Calculated properties

At the r2SCAN ΔSCF on r2SCAN+rVV10 geometries level, a surface O atom (bonded to Si; accepting an H bond from N, accepting an H bond from O; 0.4 Å below the adsorbate-free surface's top heavy atom) beside reacted Al(NMe2)3 (turned into C6H20AlN3 (with H2 from the slab, on O)) on a-SiO2 functionalized with OH at 4.1 groups/nm² (coverage 0.69 per nm²) (remark: its lab check passed, but had no case like this; one small patch, and a learned potential made the glass; the surface is metastable, as it has a lower form; other products may be lower) shows an E_B(O 1s) (adsorbate-free surface E_vac = 0, calibrated to one experimental line) of 535.66 eV, an O 1s binding energy shift relative to the substrate peak of -2.55 eV, an O 1s initial-state shift vs. the substrate line of -2.05 eV and a relaxation contribution to the O 1s chemical shift with respect to the substrate peak of -0.50 eV.
At the rev-vdW-DF2 level, the reaction CH2CH* → C2H2* + H* on Si-terminated C54-TiSi2(111) (remark: not checked against measurements) shows a reaction energy E_rxn, non-interacting separate adsorbates of 0.01 eV.
At the B2GP-PLYP-D3(BJ)//ωB97X-D3(BJ) level, the gas-phase dissociative ionization e⁻ + HfCl2(OMe) → HfCl(OMe)⁺ + Cl + 2 e⁻ (remark: not checked against measurements) shows a thermochemical threshold at 0 K of 11.92 eV.
At the r2SCAN-D4/SMD//B3LYP-D4 with no outer waters level, the aqueous conversion of [CaF(H2O)7]⁺ (dodecahedral, singlet) to [CaF(H2O)6]⁺ (pentagonal bipyramidal, singlet) (balanced by liquid water) (remark: not checked against measurements) shows a standard Gibbs energy change (ΔG°, 25 °C) of 1.5 kJ mol⁻¹.
At the optB88-vdW//rev-vdW-DF2 level, the reaction Co(Me-amd)* → Co* + Me-amd* on Al/Co-terminated CoAl(110) (Me-amd: N,N'-dimethylacetamidinate) (remark: the same calculation in rev-vdW-DF2 missed its lab check; the program warned about an electronic state) shows a forward activation barrier from the adsorbed reactant of 0.18 eV.
According to scalar-relativistic Hartree-Fock, a pair of neutral Na and Rb atoms in vacuum (lowest electronic state found, spin-unrestricted) (remark: unlike r2SCAN's) has a number of excess majority-spin electrons at a distance of 0.9 Å of 2.
According to detailed balance with unit sticking on RPBE//rev-vdW-DF2, atomic Cl adsorbed on Si-terminated MnP-type RhSi(011) (axes b < a < c) (remark: the same calculation in rev-vdW-DF2 missed its lab check on binding energies) has a log10 of the desorption rate constant in s⁻¹ at 200 °C of -20.6, a log10 of the desorption rate constant in s⁻¹ at 300 °C of -14.5 and a log10 of the desorption rate constant in s⁻¹ at 400 °C of -10.3.
According to r2SCAN+rVV10, wurtzite AlN with 8.33% Be and 8.33% Hf on the cation sublattice (stress-free, one quasi-random Al40Be4Hf4N48 cell, single domain) (remark: this method missed its lab check) has a 33 component of the piezoelectric strain tensor d of 8.3 pm/V, a 31 component of the piezoelectric strain tensor d of -3.3 pm/V, a 15 component of the piezoelectric strain tensor d of -2.4 pm/V and a d33,f piezo coefficient of a clamped thin film (c-axis direction) of 5.79 pm/V.